Computed values

* AgCo$_{7}$Ta$_{4}$ (No. 166): MACE-MPA-0 (machine-learned potential) formation energy -0.05 eV atom⁻¹